Q: What does RPBE//rev-vdW-DF2 give for the dissociation step SiOC(CF₃)(CHC(CF₃)(O))(a) → hfac(a) + Si(a) at the (0001) face of Ru (hfac: hexafluoroacetylacetonate) (remark: not checked against measurements)?
A: The reaction energy (each species adsorbed separately) is 0.01 eV.